Calculated properties

| Crystal | Symmetry | Case | expt. | Functional | Remark | Computed band gap [eV] |
|---|---|---|---|---|---|---|
| tetragonal HfO$_2$ | - | (100)-oriented surface, film thickness 7.1 Å | bulk HfO2 (amorphous): band gap = 5.7 eV (electron energy loss spectroscopy) | PBE0@PBE | doubtful: the cells may differ in a second way, such as a distortion that only some of them made, so their differences needn't come from the stated change | 6.20 |
| δ′-Ti$_2$N | I4$_1$/amd | (101)-oriented surface, film thickness 3.7 Å | - | HSE | - | 0.00 |